Calculations on Ba-substituted rocksalt MgO (2 Ba_Mg per 16-f.u. cell) (one quasi-random cell, stress-free) with r²SCAN+rVV10 (remark: not checked against measurements; the rock-salt cell is partly reconstructed) yield an energy relative to 0.875 rock-salt MgO + 0.125 rock-salt BaO of 437.9 meV per formula unit.